{"formula": "alpha-Al2O3", "sg": "R-3c, rhombohedral", "case": "nickel dopant on an aluminum site, charge 0, spin 1/2, about C1 symmetry, nucleus: O with 3 Al at 1.84 to 1.94 Å and 1 Ni at 1.94 Å, 1.94 Å from the atom with the most spin", "xc": "PBEsol on HSE06 geometries", "remark": "the sign means little, as η is near 1", "quadrupole coupling eQVzz/h of ¹⁷O [MHz]": -3.50}
{"formula": "monoclinic HfO2", "sg": "P21/c", "case": "F on O's site next to Sc on Hf's site, charge +1, spin 1/2, on the O site with 3 Hf at a mean 2.08 Å, about C1 symmetry, nucleus: O with 1 Sc at 2.16 Å and 2 Hf at 2.17 to 2.23 Å, with the most spin", "xc": "r2SCAN on HSE06 geometries", "quadrupole coupling eQVzz/h of ¹⁷O [MHz]": -11.6, "net spin on the atom (in its Voronoi cell) [electrons]": 0.666}